DFT results

[optB88-vdW] CdP2 (space group Pna21), +1% biaxial strain in the (100) plane: m_e* = 0.53 m_0